[GGA-PBEsol] ilmenite CdSnO3(11-20) surface, 5.5 Å thin film: mean NN distance = 2.050 Å, film thickness t from the outermost nuclear positions = 4.593 Å, smallest interatomic separation = 1.992 Å
[GGA-PBE] rhombohedral AgSnSe2(11-20) surface (R-3m), 4.1 Å thin film: mean NN distance = 2.632 Å, film thickness t from the outermost nuclear positions = 2.064 Å, smallest interatomic separation = 2.616 Å
[GGA-PBE] tetragonal ZrSnTe(1 0 0) surface (P4/nmm), 6.2 Å thin film: mean NN distance = 2.962 Å, film thickness t from the outermost nuclear positions = 4.448 Å, smallest interatomic separation = 2.870 Å
[GGA-PBE] B1 InN(1 1 0) surface, 8.3 Å thin film: mean NN distance = 2.284 Å, film thickness t from the outermost nuclear positions = 6.592 Å, smallest interatomic separation = 2.225 Å